{"compound": "RhIrBaB2", "space_group": "I-4m2, No. 119", "method": "DFT-HSE06", "remark": "without LO-TO splitting", "highest Γ-point phonon frequency [cm⁻¹]": 572}
{"compound": "Ru4NbTi3", "space_group": "P4/mmm, No. 123", "method": "DFT-PBEsol", "remark": "without LO-TO splitting", "highest Γ-point phonon frequency [cm⁻¹]": 357}
{"compound": "NbAsS", "space_group": "Immm", "system": "-1.5% uniaxial strain along [001]", "method": "SevenNet-0 (machine-learned potential)", "remark": "without LO-TO splitting", "highest Γ-point phonon frequency [cm⁻¹]": 300}
{"compound": "c-Zr3N4", "method": "PET-OMat-S (machine-learned potential)", "remark": "without LO-TO splitting", "highest Γ-point phonon frequency [cm⁻¹]": 635}
{"compound": "NiCdGa", "space_group": "Amm2", "method": "PET-OMat-S (machine-learned potential)", "remark": "without LO-TO splitting", "highest Γ-point phonon frequency [cm⁻¹]": 265}
{"compound": "Ga5Sb3N6As2", "space_group": "P3m1, No. 156", "system": "with the lattice vectors of Ga5Al3N6As2", "method": "DFT-r2SCAN", "remark": "without LO-TO splitting", "highest Γ-point phonon frequency [cm⁻¹]": 820}
{"compound": "LaSbO4", "space_group": "I41/a", "method": "DFT-r2SCAN", "remark": "without LO-TO splitting", "highest Γ-point phonon frequency [cm⁻¹]": 738}
{"compound": "InAl2N3", "space_group": "I-4m2", "method": "DFT-PBEsol", "remark": "without LO-TO splitting", "highest Γ-point phonon frequency [cm⁻¹]": 714}
{"compound": "IrMo2Si3", "space_group": "P4/mmm, No. 123", "system": "under biaxial strain of +3% in the (110) plane, other dimensions fixed", "method": "HSE03", "remark": "without LO-TO splitting", "highest Γ-point phonon frequency [cm⁻¹]": 335}
{"compound": "Ru3Zr2Hf", "space_group": "P4/mmm, No. 123", "system": "uniaxial strain ε = -1.5% along [001]", "method": "DFT-PBEsol", "remark": "without LO-TO splitting", "highest Γ-point phonon frequency [cm⁻¹]": 266}
{"compound": "Lu", "space_group": "P63/mmc, No. 194", "system": "under biaxial strain of +3% in the (11-20) plane, other dimensions fixed", "method": "DFT-HSE06", "remark": "without LO-TO splitting", "highest Γ-point phonon frequency [cm⁻¹]": 110}
{"compound": "PtPdFe2Mn2", "space_group": "P2/m, No. 10", "method": "MACE-MPA-0 (machine-learned potential)", "remark": "not the ground state; without LO-TO splitting", "highest Γ-point phonon frequency [cm⁻¹]": 231}